r²SCAN+U predicts that Cu2NiMnO6 [R3, rhombohedral] has an energy of formation of -1.14 eV per atom. r²SCAN+rVV10 gives K3Pd2AuH7 [P4/mmm, tetragonal] an energy of formation of -0.23 eV per atom. DFT (r2SCAN) gives NaAgTe [Pnma, orthorhombic] an energy of formation of -0.66 eV per atom. hybrid DFT (HSE06) predicts that BaAl2O(BO3)2 [R32, rhombohedral] has an energy of formation of -2.96 eV per atom. DFT-PBEsol gives RbBaLaTi3O9 [Cm, monoclinic] an energy of formation of -3.14 eV per atom. r²SCAN+U gives Ni3MnO6 [R3, rhombohedral] an energy of formation of -1.30 eV per atom. DFT (r2SCAN) predicts that Ba2SrNbO5(OH) [Cm, monoclinic] has an energy of formation of -2.86 eV per atom. r²SCAN+rVV10 predicts that LiAuF4 [Ibam] has an energy of formation of -1.92 eV per atom. DFT (r2SCAN) gives SrIr2As2 [I4/mmm, tetragonal] an energy of formation of -0.70 eV per atom. r²SCAN+rVV10 gives K3PS4 [Pnma, orthorhombic] an energy of formation of -1.20 eV per atom. r²SCAN+rVV10 gives SrBi2S4 [R-3m, rhombohedral] an energy of formation of -0.99 eV per atom. DFT-PBEsol gives Li2CaSi3 [P6/mmm, hexagonal] an energy of formation of -0.29 eV per atom. DFT (r2SCAN) predicts that Na2ZnSiSe4 [I-42m, tetragonal] has an energy of formation of -0.94 eV per atom. r²SCAN+rVV10 predicts that TlSeCl [P1, triclinic] has an energy of formation of -0.78 eV per atom. DFT (r2SCAN) predicts that Mg3NiPt2Sn3 [I-4m2] has an energy of formation of -0.57 eV per atom. DFT (r2SCAN) gives Sc2Au2Sn [P4/mbm, tetragonal] an energy of formation of -0.81 eV per atom. vdW-DF3-opt2 predicts that Nb2CS2 [R-3m, rhombohedral] has an energy of formation of -0.97 eV per atom. r²SCAN+rVV10 predicts that Bi2SI [R-3m, rhombohedral] has an energy of formation of -0.32 eV per atom. DFT (r2SCAN) gives Ba2Pd3Ag [P63/mmc, hexagonal] an energy of formation of -0.51 eV per atom. DFT (r2SCAN) predicts that Li2PdAu [I-4m2, tetragonal] has an energy of formation of -0.47 eV per atom. DFT (r2SCAN) predicts that BiGaO3 [R3c, rhombohedral] has an energy of formation of -1.65 eV per atom. r²SCAN+rVV10 gives B19 AuCd an energy of formation of -0.22 eV per atom. Experiment gives AuCd (phase not stated) a formation enthalpy of -9.28 kcal/mol (298.15 K). DFT (r2SCAN) predicts that Li2Sr2MgTl5 [P4/mbm, tetragonal] has an energy of formation of -0.32 eV per atom. DFT (r2SCAN) gives TiPt2Al3 [Pn-3m] an energy of formation of -0.86 eV per atom. r²SCAN+rVV10 gives BaSrCa2Sn2 [P4mm, tetragonal] an energy of formation of -0.79 eV per atom. DFT (r2SCAN) predicts that Li3Ir [Fm-3m, cubic] has an energy of formation of 0.07 eV per atom. r²SCAN+rVV10 gives ZrBr4 [P21/c, monoclinic] an energy of formation of -1.50 eV per atom. As measured, ZrBr4 (Pa-3) has a formation enthalpy of -803 kJ/mol (298 K). r²SCAN+rVV10 predicts that CrPTe3 [C2/m, monoclinic] has an energy of formation of -0.15 eV per atom. DFT-PBEsol predicts that LaNi2Al4Si [Immm, orthorhombic] has an energy of formation of -0.61 eV per atom. DFT (r2SCAN) predicts that MnCuAl2 [P4/mmm, tetragonal] has an energy of formation of -0.28 eV per atom. r²SCAN+rVV10 predicts that irarsite (IrAsS) [P213, cubic] has an energy of formation of -0.71 eV per atom. DFT (r2SCAN) gives BiSb2Te [P-3m1, trigonal] an energy of formation of -0.01 eV per atom.